Simulation summary

Formula  Symmetry  Method  Remark  Result  lab value
monoclinic yttrium(III) oxide  -  r2SCAN+rVV10  -  heat of formation -3.90 eV atom⁻¹  Y2O3 (cubic, Ia-3): formation enthalpy -455.4 kcal/mol (298 K)
MnIn4Cr3O14  R-3  r2SCAN+U  -  largest atom-resolved magnetic moment 2.70 μ_B; magnetisation μ0M 0.45 T; energy gain of the FM state over the most stable alternative spin configuration 7 meV per magnetic atom  -
Cs3Tl2InBi2  Cmcm  DFT (PBE)  -  net magnetic moment μ 0.00 μB/atom  -
Na2CuAuBr6  P1  DFT (r2SCAN)  -  net magnetic moment μ 0.00 μB/atom  -
CaCrF4  P-1  r2SCAN+U  -  volume per atom 14.3 Å³/atom  -
spinel CdIn2Se4  Fd-3m  DFT (r2SCAN)  -  net magnetic moment μ 0.00 μB/atom  -
CsCo2S2  I4/mmm  r2SCAN+rVV10  -  heat of formation -0.75 eV atom⁻¹  -
aluminum oxide chloride (AlOCl)  Pca21  HSE06+D3  -  net magnetic moment μ 0.00 μB/atom  -
PdSeS  P212121  r2SCAN+rVV10  -  ρ_calc 5.86 g/cm^3; decomposition energy ΔEd (compound minus competing phases) 14 meV atom⁻¹; E_coh per atom 3.73 eV atom⁻¹  -
Cr2MnSi6  Immm  DFT (PBE)  -  largest atom-resolved magnetic moment 0.87 μ_B; magnetisation μ0M 0.00 T; magnitude of the spin polarisation P at the Fermi energy 0.0 %; energy gain of the FM state over the most stable alternative spin configuration -12.7 meV per magnetic atom  -
boron fluoride oxide (BOF)  Pmn21  hybrid DFT (HSE06)  -  calculated bandgap 11.15 eV  -
double perovskite LiBa2OsO6  -  DFT (PBE)  -  net magnetic moment μ 0.00 μB/atom  -
MgTiNi2H6  Amm2  DFT (r2SCAN)  the magnetic order is undecided  net magnetic moment μ 0.07 μB/atom  -
RbBa2InS4  Ama2  DFT (r2SCAN)  -  net magnetic moment μ 0.00 μB/atom  -
CsCu3Te2  P-3m1  hybrid DFT (HSE06)  -  calculated bandgap 2.03 eV  -
PbFe4S7  P1  DFT (r2SCAN)  -  heat of formation -0.49 eV atom⁻¹  -
Na2NiO2  Immm  r2SCAN+rVV10  -  shear modulus of elasticity 30 GPa; Young's modulus E 80 GPa  -
Tb3NbO7  Amm2  DFT (PBE)  -  volume per atom 13.8 Å³/atom  -
Ni3Re4O12  Im-3  DFT (PBE)  -  ρ_calc 9.16 g/cm^3; decomposition energy ΔEd (compound minus competing phases) 223 meV atom⁻¹; E_coh per atom 5.56 eV atom⁻¹; DOS at the Fermi level 0.55 per eV per atom  -
U3SnN  Pm-3m  DFT (r2SCAN)  -  ρ_calc 12.42 g/cm^3; E_coh per atom 5.53 eV atom⁻¹; DOS at the Fermi level 1.144 per eV per atom  -
Cu2Te3  Immm  DFT (r2SCAN)  -  ρ_calc 6.33 g/cm^3; decomposition energy ΔEd (compound minus competing phases) 132 meV atom⁻¹; E_coh per atom 2.85 eV atom⁻¹; DOS at the Fermi level 0.33 per eV per atom  -
YSbO3  R-3  r2SCAN+U  -  volume per atom 19.0 Å³/atom  -
barium manganese arsenide (BaMn2As2)  I4/mmm  hybrid DFT (HSE06)  -  calculated smallest valence-to-conduction band separation at the same k-point 1.39 eV; ρ_calc 5.46 g/cm^3  -
CsAgAu2S2  Cmcm  r2SCAN+rVV10  -  ρ_calc 6.71 g/cm^3; decomposition energy ΔEd (compound minus competing phases) 71 meV atom⁻¹  -